Simulation summary

HSE06 predicts that AgAlSSe in I2₁2₁2₁, #24 has a formation enthalpy of -0.83 eV atom⁻¹. vdW-DF3-opt1 gives MoWSi₄ in Cmmm, #65 a formation enthalpy of -0.41 eV atom⁻¹. r2SCAN gives Ti₂SeO in P6̄2m, #189 a formation enthalpy of -1.53 eV atom⁻¹. LDA gives Au₂HgPbTe₄ in I4̄2m, #121 a formation enthalpy of -0.05 eV atom⁻¹. HSE06 predicts that In3AlP2As2 in R3m (remark: doubtful: it includes the strain energy of another functional's geometry) has a formation enthalpy of -0.41 eV atom⁻¹. r2SCAN+D3(BJ) gives PbCl₄ (lead tetrachloride) in I4̄2m, #121 a formation enthalpy of -0.84 eV atom⁻¹. PET-OMat-S (machine-learned potential) gives CoMn in Pm3̄m, #221 a formation enthalpy of -0.06 eV atom⁻¹. HSE06+D3(BJ) predicts that LuHBr₂ in P6₃/mmc, #194 has a formation enthalpy of -1.82 eV atom⁻¹.